Task: estimate the DFT-r2SCAN result for a (010)-oriented surface of cesium lithium cadmium oxide (CsLiCdO2) (space group P-1, #2) (thickness t = 11.2 Å).
Answer: surface formation energy 0.57 J m-2